We ran hybrid DFT (HSE06) on monoclinic Na3VBr6 [C2] and found that its theoretical energy of the lowest unoccupied state relative to the highest occupied state is 2.735 eV and its largest single-site spin moment (m_max) is 1.940 Bohr magnetons.